cubic cesium tin chloride (Pm-3m, No. 221)
functional: DFT (r2SCAN)
remark: without LO-TO splitting
highest zone-center phonon frequency: 75 cm⁻¹

Sr2BaNbO6 (C2/m)
functional: MACE-MPA-0 (machine-learned potential)
remark: without LO-TO splitting
highest zone-center phonon frequency: 658 cm⁻¹

H$_{6}$LiNa$_{2}$Ni (Fm-3m, No. 225)
functional: PET-OMat-S (machine-learned potential)
remark: without LO-TO splitting
highest zone-center phonon frequency: 1662 cm⁻¹

NiVSb2 (P63/mmc)
functional: MACE-MPA-0 (machine-learned potential)
remark: without LO-TO splitting
highest zone-center phonon frequency: 195 cm⁻¹

FeZnGe2O6 (R3)
functional: PET-OMat-S (machine-learned potential)
remark: without LO-TO splitting
highest zone-center phonon frequency: 652 cm⁻¹

In$_{5}$LaSr$_{4}$ (P4/mmm, No. 123)
functional: DFT (PBEsol)
remark: without LO-TO splitting
highest zone-center phonon frequency: 119 cm⁻¹

Cl$_{6}$NiSr (R-3, No. 148)
functional: DFT (PBEsol)
remark: without LO-TO splitting
highest zone-center phonon frequency: 352 cm⁻¹

Ge$_{2}$Ir$_{2}$U (I4/mmm, No. 139)
functional: DFT (r2SCAN)
remark: not the ground state; doubtful; without LO-TO splitting
highest zone-center phonon frequency: 297 cm⁻¹

GaInSTe (R3m, No. 160)
functional: rev-vdW-DF2
remark: without LO-TO splitting
highest zone-center phonon frequency: 260 cm⁻¹

Sr2HfPtO6 (Fm-3m)
functional: MACE-MPA-0 (machine-learned potential)
remark: without LO-TO splitting
highest zone-center phonon frequency: 753 cm⁻¹

AsHfNi$_{6}$ (P4/mmm, No. 123)
functional: MACE-MPA-0 (machine-learned potential)
remark: without LO-TO splitting
highest zone-center phonon frequency: 234 cm⁻¹

NaBrF6 (R-3m)
functional: SevenNet-l3i5 (machine-learned potential)
remark: without LO-TO splitting
highest zone-center phonon frequency: 538 cm⁻¹